When Hf4AuGaN2 [P-6m2] is calculated with r2SCAN, the Fermi-level DOS projected onto Hf 5d orbitals (per eV per Hf atom) is 0.47, the Fermi-level DOS projected onto Au 5d orbitals (per eV per Au atom) is 0.11, the Fermi-level DOS projected onto Ga 4s orbitals (per eV per Ga atom) is 0.012, the Fermi-level DOS projected onto Ga 4p orbitals (per eV per Ga atom) is 0.13 and the Fermi-level DOS projected onto N 2p orbitals (per eV per N atom) is 0.060.

We ran r2SCAN on Hf2Be2Tl [Cmmm] and found that its Fermi-level DOS projected onto Hf 5d orbitals (per eV per Hf atom) is 0.68, its Fermi-level DOS projected onto Tl 6s orbitals (per eV per Tl atom) is 0.006 and its Fermi-level DOS projected onto Tl 6p orbitals (per eV per Tl atom) is 0.25.